Crystal  Space group  System  Functional  Remark  Result  lab value
Pd₄ZnPb  P-6m2  -  PET-OMat-S (machine-learned potential)  -  lowest zone-centre optic mode frequency (negative when imaginary) -34.14 1/cm  -
ZrSi₄C₅  I-4  -  SevenNet-l3i5 (machine-learned potential)  -  lowest zone-centre optic mode frequency (negative when imaginary) 181.0 1/cm  -
rock-salt LiCl  -  under biaxial strain of -1% in the (110) plane  DFT (LDA)  -  lowest zone-centre optic mode frequency (negative when imaginary) 231.1 1/cm  -
In₃PAsSb  Imm2  -  DFT (LDA)  -  lowest zone-centre optic mode frequency (negative when imaginary) 38.84 1/cm  -
SrAlSn  P6₃/mmc  -  DFT-PBEsol  -  lowest zone-centre optic mode frequency (negative when imaginary) 44.02 1/cm  -
1T-SnSe₂  -  under biaxial strain of -3% in the (0001) plane  rev-vdW-DF2  -  lowest zone-centre optic mode frequency (negative when imaginary) 116.8 1/cm  -
LiCaMg₂  P4/mmm  +3.6% biaxial strain in (001), no Poisson relaxation  MACE-MPA-0 (machine-learned potential)  -  lowest zone-centre optic mode frequency (negative when imaginary) 127.3 1/cm  -
Cd2SSe  P-4m2  -1% uniaxial strain along [100]  PET-OMat-S (machine-learned potential)  -  lowest zone-centre optic mode frequency (negative when imaginary) 47.94 1/cm  -
Ge₃Zr₂TiO₉  Amm2  -  SevenNet-0 (machine-learned potential)  -  lowest zone-centre optic mode frequency (negative when imaginary) -253.0 1/cm  -
PbSiAs₂  R3m  -  revPBE+D3(BJ)  -  lowest zone-centre optic mode frequency (negative when imaginary) 36.09 1/cm  -
hcp Ir  P6₃/mmc  at a pressure of 10 GPa  MEAM (force field)  -  lowest zone-centre optic mode frequency (negative when imaginary) 149.1 1/cm  -
MgS₂  R-3m  R-3m symmetry prior to optimization  DFT-PBE  -  lowest zone-centre optic mode frequency (negative when imaginary) 164.1 1/cm  -
MgSnS₂  P4/mmm  -  MACE-MPA-0 (machine-learned potential)  -  lowest zone-centre optic mode frequency (negative when imaginary) -40.73 1/cm  -
NiAs-type NiTe  P63/mmc  -2% uniaxial strain along [0001]  PET-OMat-S (machine-learned potential)  -  lowest zone-centre optic mode frequency (negative when imaginary) 93.58 1/cm  -
AuScAg₂  Fm-3m  -  PET-MAD-S 1.6 (machine-learned potential)  -  lowest zone-centre optic mode frequency (negative when imaginary) 102.5 1/cm  -
Ca₂ZnBi₂  Ibam  -  PET-OMat-S (machine-learned potential)  -  lowest zone-centre optic mode frequency (negative when imaginary) 42.77 1/cm  -
Heusler TiFe₂Sn  Fm-3m  under biaxial strain of -1.5% in the (001) plane  DFT-PBEsol  -  lowest zone-centre optic mode frequency (negative when imaginary) 228.0 1/cm  -
MnCl₂  P-3m1  fixed NiCl₂ cell  rev-vdW-DF2  -  lowest zone-centre optic mode frequency (negative when imaginary) 155.6 1/cm  -
In₂PAs  P-4m2  under biaxial strain of +2.4% in the (001) plane  GFN1-xTB (tight binding)  -  lowest zone-centre optic mode frequency (negative when imaginary) 38.82 1/cm  -
CaF2  Fm-3m  -3% biaxial strain in the (001) plane, other dimensions held  DFT-PBEsol  -  lowest zone-centre optic mode frequency (negative when imaginary) 295.2 1/cm; average electronic part of the relative permittivity 2.356  unstrained CaF2 (fluorite, Fm-3m): electronic permittivity 2.045
NaCl-type CsF  -  under biaxial strain of +1% in the (001) plane  DFT-PBEsol  -  lowest zone-centre optic mode frequency (negative when imaginary) 102.7 1/cm  -
Zr₄Ni₃P₈  P-4m2  -  SevenNet-l3i5 (machine-learned potential)  -  lowest zone-centre optic mode frequency (negative when imaginary) -80.70 1/cm  -
LiCd₂  P6/mmm  fixed LiAg₂ cell  PET-OMat-S (machine-learned potential)  -  lowest zone-centre optic mode frequency (negative when imaginary) -52.96 1/cm  -
KBiCrO₃  Imm2  -  MACE-MPA-0 (machine-learned potential)  doubtful: it relaxed to a cell whose proportions differ from the given one's by over 8%  lowest zone-centre optic mode frequency (negative when imaginary) -205.6 1/cm  -